Computed values

| Formula | Symmetry | Theory | Remark | Result |
|---|---|---|---|---|
| TiSn$_2$SiO$_8$ | P-1 | rigid-ion Morse (force field) | - | isotropic shear modulus μ (Hill approximation) 124.1 GPa; VRH Young's modulus 316.6 GPa; Poisson's ratio (Voigt–Reuss–Hill average) 0.276; speed of sound (longitudinal, polycrystalline) 8.351 km s⁻¹; speed of sound (shear waves, polycrystal) 4.644 km s⁻¹; Debye temperature from elastic wave velocities 700.6 K |
| LaRe3Si2 | P6/mmm | PBEsol | doubtful | DOS within ~0.2 eV of E$_F$ 0.768 states/eV per atom |